Computed values

PBE+D3(BJ) predicts that TaMoSe₄ in P-6m2 (-2.25% biaxial strain in the (0001) plane) has an a-axis lattice constant of 3.278 Å, a unit cell dimension c of 12.76 Å, a density of 8.293 g/cm^3, an average nearest-neighbor distance of 2.547 Å, a shortest Ta–neighbor distance in the first coordination shell of 2.568 Å and a first-shell Ta bond distance (max.) of 2.568 Å. r²SCAN predicts that NbMo₂C₃ in P-62m (at 10 GPa) has an a-axis lattice constant of 5.071 Å, a unit cell dimension c of 2.816 Å, a density of 8.497 g/cm^3, an average nearest-neighbor distance of 2.192 Å and a mean distance d_avg of the 6 nearest atoms from the Mo site of 2.184 Å. PBE predicts that Ga₂AlSb₃ in Imm2 has an a-axis lattice constant of 4.405 Å, a length of lattice vector b of 13.20 Å, a unit cell dimension c of 6.210 Å, a density of 4.892 g/cm^3, an average nearest-neighbor distance of 2.691 Å and a shortest Ga–neighbor distance in the first coordination shell of 2.689 Å. LDA gives AlB₃N₃P in Cm an a-axis lattice constant of 19.81 Å, a length of lattice vector b of 2.670 Å, a unit cell dimension c of 5.177 Å, a density of 3.293 g/cm^3, an average nearest-neighbor distance of 1.623 Å and a conventional-cell β of 102.7 degrees. PBE predicts that W₃MoO₁₂ in Pmm2 (-2.4% biaxial strain in the (001) plane) has an a-axis lattice constant of 5.219 Å, a length of lattice vector b of 10.44 Å, a unit cell dimension c of 4.183 Å, a density of 6.113 g/cm^3, an average nearest-neighbor distance of 1.809 Å and a shortest W–neighbor distance in the first coordination shell of 1.747 Å. PBE predicts that Ga2AlP3 in P3m1 has an a-axis lattice constant of 3.893 Å, a unit cell dimension c of 9.533 Å, a density of 3.442 g/cm^3, an average nearest-neighbor distance of 2.382 Å, a shortest Ga–neighbor distance in the first coordination shell of 2.382 Å and a first-shell Ga bond distance (max.) of 2.390 Å. PBE predicts that HfZr₂TiO₈ in Cmm2 (+0.8% biaxial strain in the (001) plane) has an a-axis lattice constant of 6.864 Å, a length of lattice vector b of 6.875 Å, a unit cell dimension c of 6.342 Å, a density of 5.957 g/cm^3, an average nearest-neighbor distance of 2.038 Å and a shortest Hf–neighbor distance in the first coordination shell of 2.083 Å. PBE gives Hf2Zr2C3N in R3m (+0.75% uniaxial strain along [0001]) an a-axis lattice constant of 3.289 Å, a unit cell dimension c of 32.45 Å, a density of 9.660 g/cm^3, an average nearest-neighbor distance of 2.300 Å, a shortest Zr–neighbor distance in the first coordination shell of 2.287 Å and a first-shell Zr bond distance (max.) of 2.375 Å.